Relaxed structures from a DFT study of these cases:
- a bilayer of MoSSe (Se-Mo-S from the bottom) on MoSSe (S-Mo-Se from the bottom) in AbA BcB stacking; under a vertical pressure of 2 GPa, sites lettered from the bottom, anions in capitals
- a bilayer of MoSSe (Se-Mo-S from the bottom) on MoSSe (S-Mo-Se from the bottom) midway between AbA BcB and AbA CaC stacking; under a vertical pressure of 2 GPa, sites lettered from the bottom, anions in capitals
- a bilayer of MoSSe (Se-Mo-S from the bottom) on MoSSe (S-Mo-Se from the bottom) in AbA AbA stacking; under a vertical pressure of 2 GPa, sites lettered from the bottom, anions in capitals
- a bilayer of MoSSe (Se-Mo-S from the bottom) on MoSSe (S-Mo-Se from the bottom) sliding from AbA BcB to AbA CaC stacking; under a vertical pressure of 2 GPa, sites lettered from the bottom, anions in capitals
- a bilayer of MoSSe (Se-Mo-S from the bottom) on MoSSe (S-Mo-Se from the bottom) with its upper layer shifted 1/6 of the cell's long diagonal from AbA AbA stacking; under a vertical pressure of 2 GPa, sites lettered from the bottom, anions in capitals
- a bilayer of MoSSe (Se-Mo-S from the bottom) on MoSSe (S-Mo-Se from the bottom) with its upper layer shifted 5/12 of the cell's long diagonal from AbA AbA stacking; under a vertical pressure of 2 GPa, sites lettered from the bottom, anions in capitals

They can include metastable forms, forms that only their symmetry keeps from distorting, and reference structures, such as a clean host or a free molecule. Many lattices were held, and may come from another functional.

A free-standing sheet (2 Mo, 2 S and 2 Se atoms), relaxed in r2SCAN+rVV10 under a vertical pressure of 2 GPa:
6
Lattice="2.802 -1.6178 0 2.802 1.6178 0 0 0 24" pbc="T T F"
S 0 0 6.98
Mo 1.868 0 8.499
Se 0 0 10.189
Se 0 0 13.811
Mo 1.868 0 15.501
S 0 0 17.02

A free-standing sheet (2 Mo, 2 S and 2 Se atoms), relaxed in r2SCAN+rVV10 with the layers' lateral shift held under a vertical pressure of 2 GPa:
6
Lattice="2.802 -1.6178 0 2.802 1.6178 0 0 0 24" pbc="T T F"
S 0.005 0 7.094
Mo 1.869 0 8.613
Se 5.599 0 10.303
Se 0.939 0 13.697
Mo 2.801 0 15.387
S 0.93 0 16.906

A free-standing sheet (2 Mo, 2 S and 2 Se atoms), relaxed in r2SCAN+rVV10 under a vertical pressure of 2 GPa:
6
Lattice="2.802 -1.6178 0 2.802 1.6178 0 0 0 24" pbc="T T F"
S 0 0 7.248
Mo 1.868 0 8.767
Se 0 0 10.457
Se 1.868 0 13.544
Mo 3.736 0 15.232
S 1.868 0 16.752

A free-standing sheet (2 Mo, 2 S and 2 Se atoms), relaxed in r2SCAN+rVV10 with the layers' lateral shift held under a vertical pressure of 2 GPa:
6
Lattice="2.802 -1.6178 0 2.802 1.6178 0 0 0 24" pbc="T T F"
S 5.602 0 7.221
Mo 1.868 0 8.74
Se 0.002 0 10.43
Se 2.333 0 13.57
Mo 4.203 0 15.259
S 2.337 0 16.779

A free-standing sheet (2 Mo, 2 S and 2 Se atoms), relaxed in r2SCAN+rVV10 with the layers' lateral shift held under a vertical pressure of 2 GPa:
6
Lattice="2.802 -1.6178 0 2.802 1.6178 0 0 0 24" pbc="T T F"
S 0 0 7.199
Mo 1.868 0 8.719
Se 0 0 10.408
Se 2.802 0 13.592
Mo 4.67 0 15.281
S 2.802 0 16.801

A free-standing sheet (2 Mo, 2 S and 2 Se atoms), relaxed in rev-vdW-DF2 under a vertical pressure of 2 GPa:
6
Lattice="2.7953 -1.6139 0 2.7953 1.6139 0 0 0 24" pbc="T T F"
S 0 0 6.978
Mo 1.864 0 8.509
Se 0 0 10.218
Se 0 0 13.782
Mo 1.864 0 15.491
S 0 0 17.022

A free-standing sheet (2 Mo, 2 S and 2 Se atoms), relaxed in rev-vdW-DF2 with the layers' lateral shift held under a vertical pressure of 2 GPa:
6
Lattice="2.7953 -1.6139 0 2.7953 1.6139 0 0 0 24" pbc="T T F"
S 0.005 0 7.094
Mo 1.864 0 8.624
Se 5.585 0 10.334
Se 0.937 0 13.667
Mo 2.795 0 15.376
S 0.927 0 16.906

A free-standing sheet (2 Mo, 2 S and 2 Se atoms), relaxed in rev-vdW-DF2 under a vertical pressure of 2 GPa:
6
Lattice="2.7953 -1.6139 0 2.7953 1.6139 0 0 0 24" pbc="T T F"
S 0 0 7.26
Mo 1.864 0 8.79
Se 0 0 10.5
Se 1.864 0 13.501
Mo 3.727 0 15.209
S 1.864 0 16.74

A free-standing sheet (2 Mo, 2 S and 2 Se atoms), relaxed in rev-vdW-DF2 with the layers' lateral shift held under a vertical pressure of 2 GPa:
6
Lattice="2.7953 -1.6139 0 2.7953 1.6139 0 0 0 24" pbc="T T F"
S 5.588 0 7.23
Mo 1.863 0 8.76
Se 0.003 0 10.47
Se 2.327 0 13.531
Mo 4.193 0 15.239
S 2.331 0 16.77

A free-standing sheet (2 Mo, 2 S and 2 Se atoms), relaxed in rev-vdW-DF2 with the layers' lateral shift held under a vertical pressure of 2 GPa:
6
Lattice="2.7953 -1.6139 0 2.7953 1.6139 0 0 0 24" pbc="T T F"
S 5.59 0 7.206
Mo 1.864 0 8.737
Se 0 0 10.446
Se 2.796 0 13.554
Mo 4.659 0 15.263
S 2.795 0 16.794

A free-standing sheet (2 Mo, 2 S and 2 Se atoms), relaxed in optB86b-vdW under a vertical pressure of 2 GPa:
6
Lattice="2.7932 -1.6127 0 2.7932 1.6127 0 0 0 24" pbc="T T F"
S 0 0 6.975
Mo 1.862 0 8.506
Se 0 0 10.216
Se 0 0 13.784
Mo 1.862 0 15.494
S 0 0 17.025

A free-standing sheet (2 Mo, 2 S and 2 Se atoms), relaxed in optB86b-vdW with the layers' lateral shift held under a vertical pressure of 2 GPa:
6
Lattice="2.7932 -1.6127 0 2.7932 1.6127 0 0 0 24" pbc="T T F"
S 0.005 0 7.089
Mo 1.863 0 8.62
Se 5.581 0 10.33
Se 0.936 0 13.671
Mo 2.792 0 15.38
S 0.927 0 16.911

A free-standing sheet (2 Mo, 2 S and 2 Se atoms), relaxed in optB86b-vdW under a vertical pressure of 2 GPa:
6
Lattice="2.7932 -1.6127 0 2.7932 1.6127 0 0 0 24" pbc="T T F"
S 0 0 7.255
Mo 1.862 0 8.786
Se 0 0 10.496
Se 1.862 0 13.505
Mo 3.724 0 15.213
S 1.862 0 16.745

A free-standing sheet (2 Mo, 2 S and 2 Se atoms), relaxed in optB86b-vdW with the layers' lateral shift held under a vertical pressure of 2 GPa:
6
Lattice="2.7932 -1.6127 0 2.7932 1.6127 0 0 0 24" pbc="T T F"
S 5.584 0 7.225
Mo 1.862 0 8.756
Se 0.003 0 10.466
Se 2.326 0 13.535
Mo 4.19 0 15.243
S 2.329 0 16.775

A free-standing sheet (2 Mo, 2 S and 2 Se atoms), relaxed in optB86b-vdW with the layers' lateral shift held under a vertical pressure of 2 GPa:
6
Lattice="2.7932 -1.6127 0 2.7932 1.6127 0 0 0 24" pbc="T T F"
S -0.001 0 7.201
Mo 1.862 0 8.733
Se 0 0 10.442
Se 2.794 0 13.558
Mo 4.655 0 15.267
S 2.793 0 16.799

A free-standing sheet (2 Mo, 2 S and 2 Se atoms), relaxed in LDA under a vertical pressure of 2 GPa:
6
Lattice="2.7553 -1.5908 0 2.7553 1.5908 0 0 0 24" pbc="T T F"
S 0 0 7.02
Mo 1.837 0 8.537
Se 0 0 10.231
Se 0 0 13.769
Mo 1.837 0 15.463
S 0 0 16.98

A free-standing sheet (2 Mo, 2 S and 2 Se atoms), relaxed in LDA with the layers' lateral shift held under a vertical pressure of 2 GPa:
6
Lattice="2.7553 -1.5908 0 2.7553 1.5908 0 0 0 24" pbc="T T F"
S 0.005 0 7.146
Mo 1.837 0 8.662
Se 5.505 0 10.356
Se 0.923 0 13.644
Mo 2.755 0 15.338
S 0.914 0 16.855

A free-standing sheet (2 Mo, 2 S and 2 Se atoms), relaxed in LDA under a vertical pressure of 2 GPa:
6
Lattice="2.7553 -1.5908 0 2.7553 1.5908 0 0 0 24" pbc="T T F"
S 0 0 7.338
Mo 1.837 0 8.854
Se 0 0 10.549
Se 1.837 0 13.452
Mo 3.674 0 15.145
S 1.837 0 16.662

A free-standing sheet (2 Mo, 2 S and 2 Se atoms), relaxed in LDA with the layers' lateral shift held under a vertical pressure of 2 GPa:
6
Lattice="2.7553 -1.5908 0 2.7553 1.5908 0 0 0 24" pbc="T T F"
S 5.508 0 7.302
Mo 1.837 0 8.819
Se 0.003 0 10.513
Se 2.294 0 13.488
Mo 4.133 0 15.181
S 2.298 0 16.698

A free-standing sheet (2 Mo, 2 S and 2 Se atoms), relaxed in LDA with the layers' lateral shift held under a vertical pressure of 2 GPa:
6
Lattice="2.7553 -1.5908 0 2.7553 1.5908 0 0 0 24" pbc="T T F"
S 5.51 0 7.275
Mo 1.837 0 8.792
Se 0.001 0 10.486
Se 2.756 0 13.514
Mo 4.592 0 15.208
S 2.755 0 16.725

A free-standing sheet (2 Mo, 2 S and 2 Se atoms), relaxed in r2SCAN+rVV10 with the layers' lateral shift held under a vertical pressure of 2 GPa:
6
Lattice="2.802 -1.6178 0 2.802 1.6178 0 0 0 24" pbc="T T F"
S 2.802 1.613 7.155
Mo 1.868 -0.001 8.674
Se 2.802 -1.612 10.364
Se 2.802 0.399 13.636
Mo 4.67 0.405 15.326
S 2.802 0.409 16.845
